r2SCAN run on Lu2Ba2S5 (Ima2) finished: m_e* = 0.43 m_0